Task: estimate the DD-PBE0 on HSE06 geometries result for Cu_Ti in rutile (titanium(IV) oxide) (charge -1, spin 1, about D2h symmetry, nucleus: Ti with 6 O at 1.92 to 2.00 Å, 3.54 Å from the atom with the most spin, mean of 4 alike) (remark: hardly checked against measurements for such a metal).
Answer: ⁴⁷Ti isotropic hyperfine coupling constant -0.29 MHz and dipolar hyperfine constant T for ⁴⁷Ti (A∥ = a_iso + 2T) -0.27 MHz

Task: estimate the PBEsol on HSE06 geometries result for interstitial Ti in beta-Si3N4 (space group P63/m) (charge 0, spin 1, about Ci symmetry, nucleus: Ti with 6 N at 2.44 to 2.46 Å and 6 Si at 2.71 to 2.81 Å, part of the defect and with the most spin) (remark: transition-metal guests' couplings missed their lab check; this charge is never the stable one; much of the isotropic part may be the PAW potential's error; the orbital term is left out, and may be large).
Answer: ⁴⁷Ti isotropic hyperfine coupling constant -19.6 MHz